Simulation summary

According to HSE06 hybrid DFT, an added W atom (bonded to 6 O at 1.76 to 2.67 Å; 1.1 Å into the bixbyite In2O3 from the interface) at W on In's site with added H (charge +4; at the interface) in a stack of amorphous Al2O3 on bixbyite In2O3(001) (remark: one small model of the interface; includes a wider rearrangement of the stack) has an intrinsic-atomic-orbital (IAO) charge of W (ground state) of 2.06 e.